First-principles data

Within DFT-LDA, LaZr2NbO8 [I-4] (remark: doubtful: it includes the strain energy of another functional's geometry) is found to have a formation energy of -3.58 eV per atom.

Within BLYP, LuCr2Si2 [I4/mmm] (remark: doubtful: it includes the strain energy of another functional's geometry) is found to have a formation energy of -0.29 eV per atom.